N on O's site in amorphous InGaZnO4, at an O site originally bonded to Ga at 1.90 Å, Zn at 2.13 Å, In at 2.18 Å, In at 2.25 Å / HSE06 (relaxed in HSE06) (remark: a learned potential made the glass; not checked against measurements, and a related check on crystals missed; one site in one model) / energy change on filling the oxygen vacancy from ½N2 (charge 0 before and -1 after, Fermi level at the conduction band edge, negative if favourable): 0.02 eV / energy change on filling the oxygen vacancy from ½N2 (charge +2 before and -1 after, Fermi level at the conduction band edge, negative if favourable): -0.15 eV
O-site N in amorphous Ga-Zn mixed oxide ([Ga]:[Zn] = 2:1), O site, originally CN = 3 with r(O–Ga) = 1.84, 1.86, 1.89 Å / HISS (remark: a learned potential made the glass; not checked against measurements, and a related check on crystals missed; one site in one model) / energy change on filling the oxygen vacancy from ½N2 (charge 0 before and -1 after, Fermi level at the conduction band edge, negative if favourable): -1.73 eV / energy change on filling the oxygen vacancy from ½N2 (charge +2 before and -1 after, Fermi level at the conduction band edge, negative if favourable): -3.58 eV
nitrogen incorporated in place of oxygen in the amorphous Ga2O3 network, O site, originally CN = 3 with r(O–Ga) = 1.90, 1.90, 1.98 Å / DD-PBE0 (remark: a learned potential made the glass; not checked against measurements, and a related check on crystals missed; one site in one model) / energy change on filling the oxygen vacancy from ½N2 (charge 0 before and -1 after, Fermi level at the conduction band edge, negative if favourable): -1.70 eV / energy change on filling the oxygen vacancy from ½N2 (charge +2 before and -1 after, Fermi level at the conduction band edge, negative if favourable): -4.02 eV
Cl_O defect in a-In-Ga-Zn-O with a cation ratio of In:Ga:Zn = 1:3:2, O site, d(Ga–O) = 1.82, 1.88 Å and d(Zn–O) = 1.94 Å in the defect-free cell / r2SCAN (remark: a learned potential made the glass; not checked against measurements; one site in one model) / energy change on filling the oxygen vacancy from ½Cl2 (charge 0 before and +1 after, Fermi level at the conduction band edge, negative if favourable): -1.85 eV / energy change on filling the oxygen vacancy from ½Cl2 (charge +2 before and +1 after, Fermi level at the conduction band edge, negative if favourable): -2.50 eV
N_O defect in a-In-Ga-Zn-O with a cation ratio of In:Ga:Zn = 1:1:2, site average / DD-PBE0 (remark: a learned potential made the glass; not checked against measurements, and a related check on crystals missed) / energy change on filling the oxygen vacancy from ½N2 (charge 0 before and -1 after, Fermi level at the conduction band edge, negative if favourable): -0.19 eV / energy change on filling the oxygen vacancy from ½N2 (charge +2 before and -1 after, Fermi level at the conduction band edge, negative if favourable): -1.49 eV
O-site Cl in amorphous Ga-Zn mixed oxide ([Ga]:[Zn] = 5:1), O site, originally CN = 3 with r(O–Ga) = 1.83, 1.84, 1.92 Å / HSE06 (relaxed in HSE06) (remark: a learned potential made the glass; not checked against measurements; one site in one model) / energy change on filling the oxygen vacancy from ½Cl2 (charge 0 before and +1 after, Fermi level at the conduction band edge, negative if favourable): 0.42 eV / energy change on filling the oxygen vacancy from ½Cl2 (charge +2 before and +1 after, Fermi level at the conduction band edge, negative if favourable): -2.15 eV
O-site F in amorphous In-Ga mixed oxide ([In]:[Ga] = 1:5), O site, d(Ga–O) = 1.85, 1.86 Å and d(In–O) = 2.18 Å in the defect-free cell / HISS (remark: a learned potential made the glass; not checked against measurements; one site in one model) / energy change on filling the oxygen vacancy from ½F2 (charge 0 before and +1 after, Fermi level at the conduction band edge, negative if favourable): -3.84 eV / energy change on filling the oxygen vacancy from ½F2 (charge +2 before and +1 after, Fermi level at the conduction band edge, negative if favourable): -6.44 eV
O-site F in amorphous In-Zn mixed oxide ([In]:[Zn] = 1:1), O site originally coordinated by three Zn at 1.97, 1.98 and 2.02 Å and one In at 2.21 Å / HISS (remark: a learned potential made the glass; not checked against measurements; one site in one model) / energy change on filling the oxygen vacancy from ½F2 (charge 0 before and +1 after, Fermi level at the conduction band edge, negative if favourable): -5.50 eV / energy change on filling the oxygen vacancy from ½F2 (charge +2 before and +1 after, Fermi level at the conduction band edge, negative if favourable): -5.15 eV
F_O defect in a-In-Ga-Zn-O with a cation ratio of In:Ga:Zn = 5:1:6, site average / HSE06 (relaxed in HSE06) (remark: a learned potential made the glass; not checked against measurements; the sites that gave a value needn't be typical) / energy change on filling the oxygen vacancy from ½F2 (charge +2 before and +1 after, Fermi level at the conduction band edge, negative if favourable): -4.20 eV
F_O defect in a-In-Ga-Zn-O with a cation ratio of In:Ga:Zn = 3:1:2, O site with d(O–Ga) = 1.80 Å and d(O–In) = 2.07, 2.24 Å in the defect-free cell / HSE06 (remark: a learned potential made the glass; not checked against measurements; one site in one model) / energy change on filling the oxygen vacancy from ½F2 (charge 0 before and +1 after, Fermi level at the conduction band edge, negative if favourable): -4.40 eV / energy change on filling the oxygen vacancy from ½F2 (charge +2 before and +1 after, Fermi level at the conduction band edge, negative if favourable): -4.06 eV
F on O's site in amorphous In-Ga-Zn oxide (In:Ga:Zn = 3:2:1), at an O site originally bonded to Ga at 1.84 Å, In at 2.08 Å, In at 2.11 Å / r2SCAN (remark: a learned potential made the glass; not checked against measurements; one site in one model) / energy change on filling the oxygen vacancy from ½F2 (charge 0 before and +1 after, Fermi level at the conduction band edge, negative if favourable): -4.93 eV / energy change on filling the oxygen vacancy from ½F2 (charge +2 before and +1 after, Fermi level at the conduction band edge, negative if favourable): -3.99 eV